Crystal & Symmetry & Functional & Remark & E_f [eV/atom] \\
\hline
tetragonal YNbO4 & I41/a & LAK & doubtful: it includes the strain energy of another functional's geometry & -3.59 \\